{"compound": "Zn2SnO4 (P4122) doped with 1.5×10^21 cm^-3 Ce on Zn sites (6.25% substitution)", "system": "periodically repeated neutral dopants, site with 4 O neighbors and point symmetry 2, r2SCAN lattice constants of the pristine host, no SOC", "method": "DFT (r2SCAN)", "remark": "not checked against measurements", "mean energy of the second-lowest majority-spin Ce f level in the conduction band (above the valence band edge) [eV]": 4.21, "bottom of the second-lowest majority-spin Ce f level in the conduction band (above the valence band edge) [eV]": 3.90, "top of the second-lowest majority-spin Ce f level in the conduction band (above the valence band edge) [eV]": 4.31, "filling of the second-lowest majority-spin Ce f level in the conduction band [%]": 0.0, "share on Ce of the second-lowest majority-spin Ce f level in the conduction band [%]": 91}